Au2SnGeTe4 (Fmm2) / PET-OMat-S (machine-learned potential) / enthalpy of formation -0.07 eV per atom